Simulation summary

## BaTe in P63/mmc
DFT-PBE results
calculated min. direct gap: 2.06 eV

## SrCoO2 in I-42d
r2SCAN+U+rVV10 results
mean atomic volume: 14 Å^3/atom

## VCr2B2 in Pmma
DFT-r2SCAN results
shear elastic modulus: 205 GPa
elastic modulus (E): 465 GPa

## NaYS2 in R-3m
DFT-HSE06 results
calculated min. direct gap: 4.17 eV
mass density: 3.23 g cm⁻³
formation energy with respect to competing phases: -153 meV/atom

## RbAcCdTe3 in Cmcm
DFT-r2SCAN results
first-step gravimetric O2 capacity: 2.0 %

## RbCrH4 in R3m
DFT-HSE06 results
E_g^HSE06: 4.24 eV

## Mn2ScO4H in P2/c
r2SCAN+rVV10 results
largest local moment: 3.84 Bohr magnetons
saturation magnetization: 0.00 T
energy by which FM order is favored over the best competing order: -186 meV per magnetic atom

## Y2Mn2Fe15 in R-3m
DFT-r2SCAN results
E_f: 0.0 eV atom⁻¹

## TcSb2O5 in C2/m
a learned potential, on a structure that the potential relaxed and DFT didn't results
mean atomic volume of the structure optimised with a machine-learned potential and not with DFT: 15.28 Å^3/atom
formation energy from a machine-learning potential on its own relaxed structure without DFT relaxation: -1.378 eV atom⁻¹
MLIP energy above competing phases (MLIP-relaxed structure, no DFT relaxation): 130 meV/atom

## TlCu2VS4 in P-42m
DFT-HSE06 results
calculated min. direct gap: 2.16 eV

## HfPdSi in Pnma
DFT-r2SCAN results
shear elastic modulus: 101 GPa
elastic modulus (E): 255 GPa

## Hf2PS2 in P63/mmc
r2SCAN+rVV10 results
mean atomic volume: 21 Å^3/atom